Simulation summary

r2SCAN run on rutile TiO₂ [No. 136], (110) slab, film thickness 6.5 Å finished: CBM depth below vacuum = 5.05 eV [observed: TiO2 (rutile, P42/mnm): electron affinity 3.9 eV (approximate)]
PBEsol run on Lu₂Ni₂In [No. 127], (100) slab, film thickness 7.2 Å (remark: doubtful) finished: density of states within about 0.2 eV of the Fermi energy = 0.745 states/eV per atom
GW (G0W0 from PBEsol) run on chalcopyrite ZnSiP₂ [No. 122], substitutional Pb impurity at the Si site, 25% Pb-doped finished: calculated width of the largest electronic gap close to EF = 1.187 eV, calculated electronic gap between occupied and empty levels = 1.187 eV [observed: undoped ZnSiP2 (I-42d): band gap 2.08 eV (300 K, pseudodirect, reflectance spectra)]
PBEsol run on La₂Ru₂Al [No. 15] finished: volume = 21.3 Å^3/atom